hybrid DFT (HSE06) run on hafnium zirconate (space group No. 7), complex of F substituting for O and Sc substituting for Hf, an ordered alloy, in its lowest form at each charge (remark: not checked against measurements) finished: relaxation volume in charge state -2 with the Fermi level at the valence band maximum = 6.0 Å^3, relaxation volume in charge state -2 with the Fermi level at the conduction band minimum = 2.5 Å^3, strain derivative of the defect formation energy, dE_f/dε, for biaxial tension in the (001) plane, q = -2, EF at the VBM = -39 meV/%, dE_f/dε (uniaxial stress ∥ [100], tensile ε > 0, q = -2, EF = E_VBM) = 45 meV/%